First-principles data

| Crystal | Theory | Remark | Segregation energy referenced to the identical defect in bulk TaN (negative values favor segregation) [eV] |
|---|---|---|---|
| diffusion of the O interstitial or interstitialcy along the Σ13 (31-40) twin boundary in WC-type TaN | PBEsol | not checked against measurements | -3.65 |